{"compound": "tetragonal NaCaYCdF8", "space_group": "I-4m2", "method": "r2SCAN, at 300 K with vibrations", "equilibrium volume at 300 K (r2SCAN + phonons) [Å³ per atom]": 13.44}
{"compound": "Sr2MgTi3O9", "space_group": "P4/mmm", "system": "(001) surface", "method": "band alignment (HSE06, as a correction to r2SCAN+rVV10)", "remark": "a learned potential puts a cut that couldn't be used 0.33 J/m² lower; the crystal distorts in a learned potential", "band-edge margin for hydrogen production at pH 7 with the HSE06 hybrid functional [eV]": -0.14, "OER driving force of photogenerated holes at pH 7 from HSE06 [eV]": 2.29, "HSE06 limiting driving force for water splitting at pH 7 on the most stable surface [eV]": -0.14}
{"compound": "Co10GaB3", "space_group": "Fm-3m", "system": "(100) surface", "method": "r2SCAN", "work function [eV]": 4.69}
{"compound": "anti-K2NiF4-type Sr4P2O", "method": "r2SCAN", "electronic part of the relative permittivity at the r²SCAN level": 6.33}